| compound | space group | system | method | remark | result |
|---|---|---|---|---|---|
| mitrofanovite Pt$_{3}$Te$_{4}$ | - | vanadium on the Pt site (next to 3 Pt and 3 Te), 1 in 12 | r²SCAN | - | lattice constant a 4.006 Å; lattice constant c 37.18 Å; mean distance from the doped site to its 6 nearest neighbours 2.622 Å; change in volume per atom 0.485 % |
| Ga$_{6}$Te$_{5}$Se | Cm | - | r²SCAN+D4 | - | formation energy -0.5 eV/atom |
| ZnWO4 | P2/c | Pt substituting for Zn, 1 in 4 | r²SCAN+D3(BJ)-ATM | - | calculated widest gap near the Fermi level 1.373 eV; calculated gap between filled and empty levels 0.000 eV |
| La$_{3}$PAs$_{2}$ | Immm | (010) surface, 12.1 Å film | HSE | - | calculated band gap 0.1 eV |
| LaIrAs$_{2}$ | - | film, in (11-20) orientation,, about 10 Å thick (on the ordered crystal's own axes) | GGA-PBEsol | - | lattice constant a 6.056 Å; lattice constant b 7.039 Å; mean distance to the nearest neighbour 2.582 Å; height between the outermost atoms 8.408 Å |
| Mo3GeSi5 | Imm2 | (010) surface, 4.8 Å film | HSE | - | work function 4.9 eV |
| In$_{3}$GaP$_{4}$ | Pm | Ru on the Ga site, 1 in 4 | r²SCAN | - | lattice constant a 6.682 Å; lattice constant b 4.108 Å; lattice constant c 7.040 Å; mean distance from the doped site to its 4 nearest neighbours 2.303 Å; change in volume per atom -0.662 % |
| NiInSn | F-43m | - | RPA@r²SCAN | - | energy of mixing from NiSn2 and NiIn2 in the Fm-3m structure -48.88 meV/atom |
| Zn$_{2}$HfGeO$_{6}$ | R3 | - | GGA-PBEsol | - | bulk modulus 172 GPa |
| Co$_{6}$Pd | R-3m | (11-20) surface, 3.8 Å film | r²SCAN | - | calculated band gap 0.0 eV |
| CrMn2Si | P4/mmm | (110) surface, 3.9 Å film | r²SCAN | doubtful | work function 4.6 eV |
| Pt$_{2}$Al | Pnma | Zn on the Al site, 1 in 8 | HSE12 | - | density of states within about 0.4 eV of the Fermi level 0.257 states/eV per atom |